Computed values

compound	space group	theory	magnetic moment [μB/atom]
Sc2Se3	#71	DFT-r2SCAN	0.00
LiAuAl2	#225	DFT-r2SCAN	0.00